With optB88-vdW//rev-vdW-DF2, we obtain for CH₂CHCH₂-precovered Ru(0001) (2.9 CH₂CHCH₂ per nm²) with adsorbed H₂ (supercell area of 1.02 nm²) (remark: the same calculation in rev-vdW-DF2 missed its lab check on clean surfaces) an energy of adsorption (negative = exothermic) of -0.34 eV.